Computed values

(101) ZrMnSi<sub>2</sub> surface (Immm) | r²SCAN | molecular H<sub>2</sub> adsorption energy (DFT, r2SCAN): -0.25 eV
(10-11) β-uranium disilicide surface (P6/mmm) | r²SCAN | molecular H<sub>2</sub> adsorption energy (DFT, r2SCAN): -0.18 eV
(110) half-Heusler LiMgBi surface (F-43m) | r²SCAN | molecular H<sub>2</sub> adsorption energy (DFT, r2SCAN): -0.09 eV
(100) titanium pyroarsenate surface (C2/c) | r²SCAN | molecular H<sub>2</sub> adsorption energy (DFT, r2SCAN): -0.08 eV
(20-1) La<sub>6</sub>CoIn<sub>2</sub> surface (C2/m) | r²SCAN | molecular H<sub>2</sub> adsorption energy (DFT, r2SCAN): -0.20 eV
SrMg9Ga3 (C2/m), (010) surface | r²SCAN | molecular H<sub>2</sub> adsorption energy (DFT, r2SCAN): -0.08 eV
(011) sodium orthotitanate surface (P-1) | r²SCAN | molecular H<sub>2</sub> adsorption energy (DFT, r2SCAN): -0.14 eV
(111) MgVO<sub>3</sub> surface (Cmcm) | r²SCAN | molecular H<sub>2</sub> adsorption energy (DFT, r2SCAN): -0.11 eV
(100) Gd<sub>3</sub>GaO surface (Pnma) | r²SCAN | molecular H<sub>2</sub> adsorption energy (DFT, r2SCAN): -0.14 eV
Zr3O (P6322), (11-21) surface | r²SCAN | molecular H<sub>2</sub> adsorption energy (DFT, r2SCAN): -0.53 eV
(100) ordered BeGe<sub>0.5</sub>Si<sub>0.5</sub>As<sub>2</sub> surface (I-4) | r²SCAN | molecular H<sub>2</sub> adsorption energy (DFT, r2SCAN): -0.17 eV
(10-11) AlB2-type tantalum diboride surface | r²SCAN | molecular H<sub>2</sub> adsorption energy (DFT, r2SCAN): -0.34 eV